Simulation summary

the reaction Ru(MeCp)2* + O* → Ru(cyclo[C(CH2)CHCHCHCH])(MeCp)* + OH* on Ru(0001) was studied in harmonic transition-state theory on optB88-vdW//rev-vdW-DF2 (remark: the same calculation in rev-vdW-DF2 missed its lab check on barriers), where its log10 k_fwd (s⁻¹ per site, unit coverages) at 200 °C equals -2.1, its log10 k_fwd (s⁻¹ per site, unit coverages) at 300 °C equals 0.5, its log10 k_fwd (s⁻¹ per site, unit coverages) at 400 °C equals 2.4 and its log10 of the reverse rate constant in s⁻¹ at 300 °C, per site at unit coverages equals -9.3.

the surface reaction CH3NC* + O* ⟶ CH2NC* + OH* on the Mo(111) slab was studied in harmonic transition-state theory on r2SCAN+rVV10//rev-vdW-DF2 (remark: the same calculation in rev-vdW-DF2 missed its lab check on barriers), where its log10 k_fwd (s⁻¹ per site, unit coverages) at 200 °C equals 0.2, its log10 k_fwd (s⁻¹ per site, unit coverages) at 300 °C equals 2.3, its log10 k_fwd (s⁻¹ per site, unit coverages) at 400 °C equals 3.7 and its log10 of the reverse rate constant in s⁻¹ at 300 °C, per site at unit coverages equals 6.5.